Simulation summary

formula & space group & case & theory & harmonic frequency ω [cm⁻¹] \\
\hline
alpha-aluminum oxide & R-3c, No. 167 & hafnium–hydrogen defect pair (Hf_{Al}–H_{i}), charge 0, C3 symmetry, local vibrational mode: the highest of 2, mainly a stretch of Hf-H & PBEsol at r²SCAN's lattice & 2303 \\